First-principles data

LAK on r2SCAN geometries run on low-density a-InGaZnO4 (ρ = 5.53 g/cm³), In atom (bonded to 6 O at 2.08 to 2.35 Å), defect-free quenched configuration #3 (remark: such values missed their lab check, which had only other elements; a learned potential made the glass; the sign means little, as η is near 1) finished: ¹¹⁵In quadrupolar coupling constant C_Q = -128 MHz